Computed values

| Compound | Symmetry | Case | Theory | Result |
|---|---|---|---|---|
| PtCoY$_{2}$B | P4/mmm | +1.5% biaxial strain parallel to (110) | MACE-MPA-0 (machine-learned potential) | lowest zone-center optical phonon frequency (negative if imaginary) -42.30 cm^-1 |
| chalcopyrite ZnSiP2 | I-42d | -2% uniaxial strain along [110] | r2SCAN | strain averaged over the two transverse directions 0.453 % |
| GaV | Cmmm | - | r2SCAN | E$_{f}$ -0.3 eV/atom |
| NiAs-type SnIr | - | +1% biaxial strain parallel to (11$\bar{2}$0) | r2SCAN+SOC | mean density of states in a window of roughly ±0.2 eV centred on E$_{F}$ 0.405 states/eV per atom; Fermi-surface average of v$_{F}$ 7.365 10⁵ m/s |